First-principles data

| Formula | Space group | Case | Functional | Remark | Result |
|---|---|---|---|---|---|
| α-cristobalite SiO2(101) with 4.9 single silanols per nm² | - | band of the bend of OH bonded to Si (mixed with the Si-O stretch of OH bonded to Si; the lower in wavenumber of 2 such; one mode per cell) at the reacting site before the step O-HfCl3* + NH3 → O-HfCl2(NH2)* + HCl (earlier: HfCl4 binds at O-H and loses Cl as HCl), 1.6 nm² cell | GGA-PBEsol | such values missed their lab check in r2SCAN+rVV10 | harmonic frequency 870 1/cm |
| hafnium oxide (HfO2) | Pca2_1 | nitrogen substituting for oxygen complexed with titanium substituting for hafnium, charge +3, at a 3-fold site of O, C1 symmetry, local vibrational mode: the only one | r²SCAN | its lab check passed, but had no case like this; the structure may be metastable in r2SCAN | harmonic vibrational frequency 941 1/cm; harmonic LVM frequency (defect nitrogen as ¹⁵N instead of ¹⁴N) 922 1/cm |
| Ru(0001) with no preadsorbed species | - | gain peak (mostly the C-C stretch of CH bonded to two C and Ru; the highest in wavenumber of 3 such) in the infrared difference spectrum (after less before, reacting groups only, field normal to the surface, 20 cm-1 line width) of the step RuCp2 → C10H9Ru* + H* (RuCp2 dissociates at a C-H bond of a ring), 1.0 nm² per periodic cell | r2SCAN+rVV10 | such values missed their lab check in r2SCAN+rVV10; the product may have lower forms | harmonic frequency 1306 1/cm |
| β-Si3N4(0001) with NH2 and NH coverages of 6.0 and 6.0 nm⁻² | - | band of the C-C stretch of CH bonded to two C and Ru (mixed with the bend of CH bonded to two C and Ru; the higher in wavenumber of 2 such; 2 modes per cell) at the reacting site after the step N-H* + RuCp2 → N-Ru(C5H5)* + CpH, 1.5 nm² per periodic cell | HSE06-D3(BJ) | such values missed their lab check in r2SCAN+rVV10; the product may have lower forms | intensity-weighted centroid of the harmonic frequencies 1403 1/cm |
| (0001) surface of GaN with three quarters of the outermost gallium atoms bonded to OH and the remainder to H2O | - | band of the torsion of OH bonded to Ga (mixed with the Ga-O stretch of OH bonded to Ga; the highest in wavenumber of 4 such; one mode per cell), 1.0 nm² per periodic cell | rev-vdW-DF2 | the slab has an unscreened polarization field | harmonic frequency 638 1/cm |
| bare Ir(111) | - | band of the antisymmetric Si-C stretch of CH3 bonded to Si (mixed with the rock of CH3 bonded to Si; one mode per cell) at the reacting site after the step SiMe3* → SiMe2* + Me* (earlier: SiMe3(NMe2) dissociates at its bond to NMe2), 1.0 nm² cell | rev-vdW-DF2 | such values missed their lab check in r2SCAN+rVV10; the product may have lower forms | harmonic frequency 643 1/cm |